Computed values

tetragonal Fe5GeB2 (I4/mcm), (102) surface plane; r2SCAN+rVV10; γ_surf: 2.39 J/m²
hexagonal K4P2O7 (P63/mmc); DFT (r2SCAN); average volume per atom: 17.3 Å^3/atom
Ca3CdO4 (Pmmn), temperature: 300; Boltzmann equation in PBEsol; mean κL at 300 K (BTE, PBEsol): 12.83 W/mK; phonon thermal conductivity κph in the direction where it is lowest, from the Boltzmann equation with the PBEsol functional at 300 K: 7.83 W/mK; ratio of κph in the most conductive direction to that in the least conductive (300 K, Boltzmann equation, PBEsol): 2.76; average fractional linewidth Γ/ω at T = 300 K from the phonon BTE with PBEsol force constants: 2.11 %; ratio of off-diagonal to total phonon thermal conductivity at 300 K in a PBEsol BTE calculation: 2.72 %
orthorhombic RhNi4La (Cmmm); DFT (r2SCAN); formation energy per atom: -0.29 eV/atom
DyIrGe (Pnma); PBEsol with the coupling to phonons; Sommerfeld constant γ: 3.23 mJ/(mol K²)
tetragonal Ca3BN3 (P4/mmm), (110) surface plane; DFT (r2SCAN); γ_surf: 0.69 J/m²
tetragonal ordered BeTe0.5S0.5 (I-42d); DFT (r2SCAN); max. principal κL (300 K, BTE, r2SCAN): 34.62 W/mK
orthorhombic GaMg2AsN4 (Pmn21), temperature: 500; hybrid DFT (HSE06); BTE-predicted c-direction phonon thermal conductivity κph at 500 K in HSE06: 35.34 W/mK